rev-vdW-DF2 run on the reaction cyclo[C(CH2CH3)(SiI)CHCHCHCH]* → (EtCp)* + SiI* on Co/Si-terminated CoSi2(110) (remark: the barrier may be too low, as DFT didn't follow the whole path) finished: C-Si distance in the transition state (breaking bond) = 2.58 Å, magnitude of the transition state's imaginary frequency (rigid slab) = 77 cm-1, net Bader charge on the adsorbate in the transition state = -0.58 e, zero-point correction to the forward barrier = -0.04 eV
rev-vdW-DF2 run on the reaction SiF3CH3* → CH3* + SiF3* on Si-terminated HfSi(210) (axes b < c < a) finished: C-Si distance in the transition state (breaking bond) = 2.23 Å, magnitude of the transition state's imaginary frequency (rigid slab) = 146 cm-1, net Bader charge on the adsorbate in the transition state = -0.99 e, zero-point correction to the forward barrier = -0.07 eV
rev-vdW-DF2 run on SiH2CH3* → CH3* + SiH2* on the Si-terminated ZrSi2(021) surface (c < a < b) (remark: the barrier may be too low, as DFT didn't follow the whole path; a much lower path may exist) finished: C-Si distance in the transition state (breaking bond) = 2.53 Å, magnitude of the transition state's imaginary frequency (rigid slab) = 128 cm-1, net Bader charge on the adsorbate in the transition state = -0.62 e, zero-point correction to the forward barrier = -0.05 eV